Computed values

Formula, Space group, Functional, ΔH_mix relative to BeZnTe2 (R3m) and BeZnS2 (R3m) [meV per atom]
Be2Zn2TeS3, Cm, BEEF-vdW, 14.80